Simulation summary

We ran ωB97M-V//ωB97X-D3(BJ) on the gas-phase dissociation SiCl(NH2)2⁺ → Si(NH2)2⁺ + Cl (remark: not checked against measurements) and found that its dissociation energy at 0 K is 4.86 eV.

When the reaction cyclo[CH2CHCHCHCHCH]* → C6H6* + H* on Al-terminated RuAl(100) is calculated with RPBE//rev-vdW-DF2, the activation barrier from the adsorbed reactant is 0.84 eV.

We ran rev-vdW-DF2 on the reaction CH2OH* → HCHO* + H* on Si-terminated tetragonal MoSi2(112) (remark: not checked against measurements) and found that its reaction energy (each species adsorbed separately) is -0.62 eV.

We ran r2SCAN+rVV10 on an N atom (bonded to 3 C; one of 2 alike) of intact adsorbed 1,3-dimethylimidazol-2-ylidene on amorphous SiO₂ with 4.1 Si-CH₃ groups/nm² (surface concentration Γ = 0.69 nm⁻²) (remark: one small patch, and a learned potential made the glass) and found that its shortest bond length N-C is 1.36 Å, its longest bond length N-C is 1.46 Å and its height above the adsorbate-free surface's top heavy atom is -1.1 Å.